Calculated properties

With HSE06 (unrelaxed), we obtain for B for Si in plane 3 (site 2, with 4 Si as neighbours) at a contact of amorphous Ti0.50Si0.50 on Si, sample 22 a segregation energy from the bulk of -0.57 eV and a shift of the electron barrier of 0.820 eV.
Calculations on the P-doped a-Ti0.50Si0.50/Si contact (wide sample 7, dopant on Si site 24 in the film, next to 6 Ti + 3 Si) with HSE06 + SOC yield a segregation energy from the bulk of -0.86 eV and a shift of the electron barrier of -0.005 eV.